Crystal, Case, Method, Remark, "Surface stress f_xx (x along the 7.29 Å cell edge, tensile > 0) [N/m]", Tension-positive surface stress at right angles to the cell's 7.29 Å side [N/m], Unsigned shear surface stress along the cell's 7.29 Å side [N/m]
free-standing (111) slab of nonpolar orthorhombic (Pbcn) Hf₀.₅Zr₀.₅O₂ with 5 cation layers, "orientation given for a 4.9 Å × 5.7 Å × 5.2 Å cell, alternating hafnium and zirconium planes, biaxial strain ε = +1.5%, bare surfaces", r2SCAN+rVV10, not checked against measurements; it may have no barrier to the lower form; only metastable, 1.15, 1.11, 0.54